hybrid DFT (HSE06) gives a C vacancy near the interface of SiO2 on 4H-SiC(1-100) (3.8 Å into the 4H-SiC from interface 2, at a site bonded to 4 Si) (remark: one site in one model) a total spin moment in charge state 0 of 0.00 μB and a shortest Si-Si distance across the vacancy in charge state 0 of 2.69 Å.